Calculated properties

When Y3RhAl3Sn2 (P-62m) is calculated with r2SCAN, the density ρ is 5.828 g cm⁻³, the mean NN distance is 2.794 Å, the unit-cell parameter a is 7.221 Å, the lattice constant c is 4.341 Å and the mean distance d_avg of the 9 nearest atoms from the Rh site is 2.744 Å.
We ran HSE06 on erbium thallium selenide (ErTlSe2) (R-3m) and found that its max. atomic spin moment m_s is 3.002 μ_B.